Calculated properties

- YFe₂Ge₂ (I4/mmm, #139), biaxially strained by +2.25% in the (001) plane, cell otherwise fixed: GGA-PBEsol avg. NN distance r_NN 2.491 Å, minimum distance from Fe to its nearest neighbors 2.327 Å, maximum first-shell bond length around iron 2.327 Å
- Heusler Co₂FeSi, +1.8% [001]/[110] shear strain: GGA-PBEsol avg. NN distance r_NN 2.379 Å, minimum distance from Co to its nearest neighbors 2.378 Å, maximum first-shell bond length around cobalt 2.424 Å
- monoclinic In₂Ge₂O₇, biaxially strained by -3.6% in the (100) plane, cell otherwise fixed: HSE (remark: doubtful: two programs disagree under PBEsol) avg. NN distance r_NN 1.782 Å, minimum distance from O to its nearest neighbors 1.708 Å, maximum first-shell bond length around oxygen 1.726 Å
- NaFeSb₂O₆ (R3, #146), lattice parameters set to NaFeBi₂O₆ values: HSE avg. NN distance r_NN 2.041 Å, mean Sb-site bond distance (CN = 6) 2.209 Å